First-principles data

reaction Mo(N(CH3)2)3* → Mo(N(CH3)2)2* + N(CH3)2* on Mo/Si-terminated tetragonal MoSi2(110) by rev-vdW-DF2 → Mo–N distance in the transition state, breaking bond 3.13 Å, imaginary frequency of the transition state (magnitude, rigid slab) 68 cm-1, Bader charge on the adsorbate in the transition state (net) -0.92 e, ΔE_ZPE‡ for the forward reaction -0.01 eV